First-principles data

| Formula | Case | Functional | Remark | C_Q(¹⁷O) [MHz] |
|---|---|---|---|---|
| amorphous InGaZnO4 cooled from the melt at 270 K/ps | O atom (bonded to 1 Ga and 3 Zn; 3.59 Å from the defect) at interstitial H (charge -1; as a hydroxyl; nearest metals Zn at 2.5 Å, Ga at 2.8 Å, In at 2.9 Å, Zn at 3.0 Å and Ga at 3.1 Å) | LAK on r2SCAN geometries | such values missed their lab check; a learned potential made the glass; metals trap two of the electrons, and in HSE06 such forms are almost never as stable as charge +1; includes a lasting rearrangement of the glass | -2.17 |